Calculated properties

H6K2LiMn [P-3m1] / the RPA on a reaction (on r2SCAN's orbitals) / average energy to remove all H2 in the random phase approximation: 0.80 eV per molecule
H4K2Mg [I4/mmm] / the RPA on a reaction (on r2SCAN's orbitals) / average energy to remove all H2 in the random phase approximation: 1.25 eV per molecule